DFT results

Q: What does r2SCAN+rVV10 give for triclinic C16H28N2NiO8 (P-1)?
A: The quadrupole coupling size (Ni) is 59.3 MHz and the highest NQR line (Ni) is 29.6 MHz.

Task: estimate the r2SCAN+U result for rhombohedral KCeO2 (R-3m).
Answer: quadrupole coupling size (O) 0.587 MHz and highest NQR line (O) 0.176 MHz